DFT results

| compound | case | theory | remark | ⁷¹Ga QCC (C_Q) [MHz] |
|---|---|---|---|---|
| amorphous InGaZnO<sub>4</sub> (a-InGaZnO<sub>4</sub>) | Ga atom (bonded to 4 O; 3.73 Å from the defect) at an O vacancy (charge 0; the missing O was bonded to 3 In and 1 Zn; nearest metals In at 1.7 Å, Zn at 1.7 Å, In at 2.3 Å, In at 2.6 Å and Ga at 3.6 Å) | HSE06 on r²SCAN geometries | such values missed their lab check; a learned potential made the glass | 11.5 |